Crystal, Symmetry, Case, Functional, Remark, Result
gas-phase dissociative electron attachment e⁻ + ZnMePh → ZnMe⁻ + Ph, -, -, ωB97M-V//ωB97X-D3(BJ), not checked against measurements, reaction threshold energy from thermochemistry at 0 K 2.76 eV
CuAu-ordered GaAlAs2, P-4m2, "interstitial N, an ordered alloy, with the pure elements as reservoirs", r2SCAN with HSE06 band edges, a lower state may be missing; not checked against measurements, defect formation energy E^f for a mid-gap Fermi level 1.77 eV; lowest-formation-energy charge state at midgap 0.00 e
gold (Au), "Fm-3m, No. 225", "suspended 0.48 nm diameter [110]-oriented nanowire, 3 atoms per unit cell, T = 300 K, transport along the wire axis", PBEsol + non-self-consistent spin-orbit coupling on rescaled r2SCAN geometries, not checked against measurements, ballistic electrical conductance for a chemical potential shift of -0.2 eV 2.93 G₀; ballistic electrical conductance for a chemical potential shift of -0.1 eV 3.00 G₀; ballistic electrical conductance for a chemical potential shift of +0.1 eV 3.00 G₀; ballistic electrical conductance for a chemical potential shift of +0.2 eV 3.02 G₀
reaction Mo(CH2CHCH2)Cp(CO)2* → Mo(cyclo[CCHCHCHCH])(CH2CHCH2)(CO)2* + H* on Mo(110) precovered with 11.4 H per nm², -, surface cell area 1.75 nm², harmonic transition-state theory on r2SCAN+rVV10//rev-vdW-DF2, "the same calculation in rev-vdW-DF2 missed its lab check on clean surfaces' barriers; an adsorbed state may be short-lived; may be too fast, as any rise to the separated fragments isn't counted", log10 of the forward rate constant in s⁻¹ at 200 °C -6.5; log10 of the forward rate constant in s⁻¹ at 300 °C -3.1; log10 of the forward rate constant in s⁻¹ at 400 °C -0.8
clean Si(111)-2×2 adatom surface, -, "reaction PH3(g) → PH2* + H* (dissociative adsorption; PH2 goes to the Si rest atom and H to the Si adatom) at an adatom and the nearest rest atom (bare Si and bare Si), 1.54 nm² surface cell", r2SCAN+rVV10, not checked against measurements; the path was followed in a higher electronic state; the surface has already gained unpaired spins, adsorption energy before reaction (negative if bound) -0.61 eV
a free-standing (101) film of 5 cation layers cut from rutile (P42/mnm) GeO2, -, bare, one-shot HSE06 on r2SCAN+rVV10 orbitals and geometries, not checked against measurements, E_surf (mean of both faces) 1.61 J m-2; energy with the rutile-structured bulk (P42/mnm) taken as zero 467.0 meV per cation
elementary step CHCHCCHCHO* + * → CCHCCHCHO* + H* on Ru(0001), -, -, optB88-vdW//rev-vdW-DF2, not checked against measurements, ΔrE for separately adsorbed species -0.23 eV
monoclinic HfO2, P21/c, "Ru on Hf's site, charge 0, spin 1, about C1 symmetry, nucleus: Ru with 6 O at 1.92 to 2.19 Å, part of the defect and with the most spin", HSE06, "transition-metal guests' couplings missed their lab check; the orbital term is left out, and may be large", isotropic HFCC of ¹⁰¹Ru 73.3 MHz; ¹⁰¹Ru anisotropic hyperfine constant b (A∥ = a + 2b) 19.8 MHz
"antipolar orthorhombic (Pbca) ZrO2 with Ge on 6.25% of the cation sites, with the dopants filling adjacent cation planes in turn, normal to the polar phase's c axis", -, "stress-free, Zr30Ge2O64 cell", r2SCAN+rVV10, not checked against measurements, relative energy with respect to the ferroelectric Pca2_1 phase 22.5 meV per formula unit
(10-10) 180° domain wall in wurtzite Al0.333Sc0.333Ga0.333N, -, "IDB* (zigzag) domain wall, one random supercell of 216 sites, no configurational averaging", r2SCAN on r2SCAN+rVV10 geometries, not checked against measurements, "wall energy 197 mJ/m²; mean Eb for domain wall motion by one step, wall kept flat 357 mJ/m²"
reaction NH* → H* + N* on Si-terminated ZrSi2(021) (axes c < a < b), -, -, optB88-vdW//rev-vdW-DF2, not checked against measurements, ΔrE for separately adsorbed species 0.06 eV
amorphous In-Ga-Zn-O (In:Ga:Zn = 1:2:1), -, "O atom (bonded to 2 In and 2 Ga; to 2 In and 1 Ga without the defect; 3.05 Å from the defect) at an O vacancy holding two H (charge +2; as one H on metal and a hydroxyl; the missing O was bonded to 2 In, 1 Ga and 1 Zn; nearest metals Zn at 2.0 Å, Ga at 2.1 Å, In at 2.5 Å, In at 2.9 Å and Ga at 3.2 Å)", LAK on r2SCAN geometries, such values missed their lab check; a learned potential made the glass, ¹⁷O QCC (C_Q) -3.25 MHz
polar orthorhombic (Pca21) ZrO2 with Sc on 6.25% of the cation sites and compensating vacancies on 1.56% of the O sites, -, "(111) film at +1% biaxial strain, one quasi-random Zr30Sc2O63 cell, lowest unconstrained path found for polarization reversal in 32 formula units", HSE06 on r2SCAN+rVV10 geometries, -, calculated band gap (at the transition state) 5.40 eV
hexagonal wurtzite Al0.67Sc0.33N(0001) slab between the Si-terminated (111) surfaces of two CoSi2 electrodes shorted together, -, "8 cation planes thick, ordered alloy with zigzag chains of the rarer cation, fluorite-type CoSi2 strained to fit the film, abrupt single-domain model", r2SCAN+rVV10, the same calculation in HSE06 missed its lab check; an electrode reconstructed, n-type SBH (polarization away from the interface) 0.98 eV; φBn at the interface where P points from the film into the electrode 1.15 eV; hole barrier Φh at the interface with negative bound polarization charge 2.34 eV; hole barrier Φh at the interface with positive bound polarization charge 2.17 eV
"atomic F adsorbed on AlN(10-10), with one OH on each top Al and one H on each top N", -, coverage 1.08 per nm², r2SCAN+rVV10, "not checked against measurements; the surface is metastable, as it has a lower form; a bond of the surface opens", adsorption energy E_ads (negative = exothermic) -2.20 eV; ΔE_ads relative to ½ F2(g) -1.33 eV
"initially bare GaN(10-10), after adsorbing 4.1 HF per nm²", -, "removal of one surface atom as NH3(g), 0.99 nm² cell", r2SCAN+rVV10, not checked against measurements; an upper bound, "energy required for removal at the least strongly held site found, any ligands being taken from the surface 6.43 eV"
gaseous Co(CO)(NO)(PF3), -, name: carbonyl(nitrosyl)(trifluorophosphine)cobalt, binary-encounter-Bethe (BEB) theory on Hartree-Fock orbitals with an ωB97M-V threshold, not checked against measurements; its ionization threshold is unsure; Hartree-Fock's electronic state may differ from DFT's; spin-contaminated, electron-impact total ionization cross section (TICS) at 10 eV 0.165 Å²; electron-impact total ionization cross section (TICS) at 12 eV 0.463 Å²; electron-impact total ionization cross section (TICS) at 15 eV 0.946 Å²; electron-impact total ionization cross section (TICS) at 20 eV 2.15 Å²; electron-impact total ionization cross section (TICS) at 30 eV 5.65 Å²; electron-impact total ionization cross section (TICS) at 50 eV 9.80 Å²
amorphous Ga-Zn oxide (Ga:Zn = 1:2), -, "O atom (bonded to 1 Ga and 3 Zn; 3.25 Å from the defect) at interstitial H (charge -1; as a hydroxyl; nearest metals Ga at 2.4 Å, Zn at 2.5 Å, Zn at 2.5 Å, Zn at 2.6 Å and Zn at 3.0 Å)", r2SCAN, "such values missed their lab check; a learned potential made the glass; it may ionize in a larger cell; metals trap two of the electrons, and in HSE06 such forms are almost never as stable as charge +1", ¹⁷O QCC (C_Q) 1.93 MHz; quadrupole asymmetry parameter η 0.78
amorphous In-Ga-Zn-O (In:Ga:Zn = 4:1:1), -, "In atom (bonded to 6 O at 2.06 to 2.48 Å), quenched structure 1, no defects", r2SCAN, "such values missed their lab check, which had only other elements; a learned potential made the glass", QCC C_Q for In-115 306 MHz; quadrupole asymmetry parameter η 0.20
C2H6 adsorbed on OH-terminated amorphous Al2O3 (7.2 OH nm⁻²), -, "non-dissociative adsorption, θ = 0.90 nm⁻²", r2SCAN+rVV10, "one small patch, and a learned potential made the glass; the surface is metastable, as it has a lower form", minimum nonbonded C(ads)···H(surf) distance 2.56 Å; maximum adsorption-induced C–H bond length change 0.003 Å; maximum adsorption-induced C–C bond length change 0.001 Å
an isolated pair of neutral Pd and Bi atoms, -, "lowest electronic state found, relative to the separate atoms", scalar-relativistic r2SCAN, "not checked against measurements; lacks spin-orbit coupling, which matters here", interaction energy ΔE_int at 2 Å 1.252 eV; interaction energy ΔE_int at 2.2 Å -1.047 eV; interaction energy ΔE_int at 2.4 Å -1.753 eV
Ni substituting for Al at the Σ3 (111)[1-10] symmetric tilt grain boundary in RhAl with the CsCl structure, -, areal solute density 1/0.61 nm⁻², PBEsol, not checked against measurements; the fracture surfaces are metastable, "Rice-Wang change in work of separation per solute atom, solute left in its as-cleaved position (negative if embrittling) 0.95 eV"
gas-phase reaction MoH2Cp2 + cyclo[OSiH2OSiH2] → MoH(OSiH2OSiH3)Cp2, -, second reactant: a molecular model of a siloxane ring of two Si; surface modeled: silica, ωB97X-D3(BJ), -, activation entropy ΔS‡ at 298 K and 1 bar for the singlet pathway from isolated reactants -153.0 J/(mol K); zero-point energy correction to the activation enthalpy from separated reactants (singlet pathway) 0.9 kJ/mol
the reaction Mo((CH3)3CN)2(N(CH3)2)N* → Mo((CH3)3CN)2(N(CH3)2)* + N* on Mo/N-terminated β-Mo2N(001), -, -, rev-vdW-DF2, this method puts whole depositions too far uphill; the program warned about an electronic state, ΔrE for separately adsorbed species -0.17 eV
amorphous GaZnO_x (Ga/Zn = 5/1), -, "O atom (bonded to 2 Ga and 1 Zn; 3.03 Å from the defect) at an O vacancy holding one H (charge +1; as H on metal; the missing O was bonded to 2 Ga and 2 Zn; nearest metals Ga at 1.9 Å, Zn at 2.0 Å, Zn at 2.3 Å, Ga at 2.4 Å and Ga at 3.2 Å)", r2SCAN, such values missed their lab check; a learned potential made the glass, ¹⁷O QCC (C_Q) 3.57 MHz; quadrupole asymmetry parameter η 0.68
hexagonal lanthanum oxide, -, "vacant oxygen site (Va_{O}), charge -1, spin 1/2, on the O site with 6 La at a mean 2.73 Å, about C3v symmetry, nucleus: La with 6 O at 2.34 to 2.73 Å, 6.13 Å from the atom with the most spin, mean of 3 alike", HSE06, "hardly checked against measurements for such a metal; this charge is never the stable one; the defect's images may have set the spin's place; the orbital term is left out, and may be large; the isotropic part lacks core polarization", isotropic hyperfine constant a_iso of ¹³⁹La -7.29 MHz; ¹³⁹La dipolar hyperfine term A_dip (A∥ = A_iso + 2A_dip) -0.73 MHz
reaction of GaF2(H2O)–OGa(OH)2(H2O) (model compound for Ga2O3) with HF and the H3O⁺ ion that cleaves the Ga–O linkage in water, -, "microsolvated by 3 additional H2O, c(preassociated etchant) = 1 mol/L, entering ligand first adds to the metal center", ωB97M-V/SMD//B3LYP-D4, "this method missed its lab check; the metal has fewer neighbors than in many solids, so may react far more easily than its film; the metal may hold too few waters; ωB97M-V's barriers on metals are below measured ones; forms with a further bridge, which can be much lower, were left out", "electronic part (gas phase) of the Gibbs activation barrier at 25 °C 148.8 kJ/mol; continuum solvation component of the Gibbs free energy barrier at 25 °C -101.5 kJ/mol; zero-point component ΔE_ZPE of the Gibbs activation energy at 25 °C -5.1 kJ/mol; ΔH‡_thermal (25 °C, excl. ZPE) -0.2 kJ/mol; contribution of the entropy of activation to ΔG‡ at 25 °C (−TΔS‡) -1.6 kJ/mol"
Mo-site Al at the symmetric tilt grain boundary with (114) boundary plane and [1-10] tilt axis in C11b MoSi2, -, areal solute density 1/0.81 nm⁻², RPBE, not checked against measurements; the fracture surfaces are metastable, "Rice-Wang change in work of separation per solute atom, solute at its most stable site on either fracture surface (negative if embrittling) -2.00 eV"
amorphous In-Ga-Zn-O (In:Ga:Zn = 1:1:2), -, "Ga atom (with a share of the trapped electrons; neighbours O at 1.85, 1.90 and 1.93 Å; nearest metal Ga at 2.47 Å; 1.4 Å from the defect) at an O vacancy (charge 0; the missing O was bonded to 2 Ga and 1 Zn; nearest metals Ga at 1.4 Å, Ga at 1.4 Å, Zn at 2.1 Å, In at 3.1 Å and Zn at 3.2 Å)", HSE06 on r2SCAN geometries, such values missed their lab check; a learned potential made the glass, ⁷¹Ga quadrupole coupling constant (C_Q) -20.0 MHz; quadrupole asymmetry parameter η 0.30
chlorine substituting for oxygen in amorphous InGaZnO4 generated with a cooling rate of 3 K/ps, -, average over sites, HSE06 (relaxed in HSE06), a learned potential made the glass; not checked against measurements, "energy of reaction of ½Cl2 with the oxygen vacancy of charge 0 to give a filled site of charge +1 (Fermi level at the bottom of the conduction band, negative if energetically favourable) -1.59 eV; energy of reaction of ½Cl2 with the oxygen vacancy of charge +2 to give a filled site of charge +1 (Fermi level at the bottom of the conduction band, negative if energetically favourable) -1.73 eV"
Ge(110) surface with each topmost Ge atom bonded to one H atom, -, "etch step (*Ge)(*GeH)2GeH + H2O(g) → (*Ge)(*GeH)GeH(OH) + *GeH2 (H2O breaking the Ge-Ge chain bond), 1.36 nm² surface cell", HSE06-D3(BJ)//r2SCAN+rVV10, r2SCAN+rVV10 missed its lab check on barriers, "reaction barrier measured from the adsorbed initial state 1.96 eV; ETS (relative to separated reactants) 1.83 eV; Ea,rev 0.79 eV; Ea,overall (largest value of later-state energy minus earlier-state energy) 1.96 eV"
an O vacancy with added S near the interface of amorphous HfO2 on amorphous In3GaZn2O8, -, 0.1 Å into the amorphous HfO2 from interface 1, HSE06, one site in one model; the glass itself may hold the carrier; includes a wider rearrangement of the stack; this method missed its lab check, "trap energy ET − EV for the +4/+2 transition, with respect to the a-In3GaZn2O8 valence band 1.51 eV; trap energy ET − EV for the +2/0 transition, with respect to the a-In3GaZn2O8 valence band 1.59 eV"